SrFe₂O₄ in Cm | r2SCAN, at 0 K, by one route | spontaneous polarization: 8.5 μC/cm2
ZrTiPb in I4/mmm | r2SCAN meta-GGA | net magnetic moment μ: 0.00 μB/atom
K₃LiSiO₄ in C2 | GGA-PBE | net magnetic moment μ: 0.00 μB/atom
K2Ba3Se6 in Pmm2 | HSE06 hybrid DFT | computed direct gap E_g^dir: 2.03 eV